Simulation summary

At the DFT-LDA level, AlInO2Cl2 [Pmm2] shows a bulk modulus B0 of 50 GPa.
At the SevenNet-0 (machine-learned potential) level, BeHgGeSe4 [I-4, #82] shows a bulk modulus B0 of 32 GPa.
According to PET-MAD-S 1.6 (machine-learned potential), Ti4Si3Pd [P4/mmm] has a bulk modulus B0 of 149 GPa.
At the HSE12s level, Sn3CGe2 [I-4m2] shows a bulk modulus B0 of 74 GPa.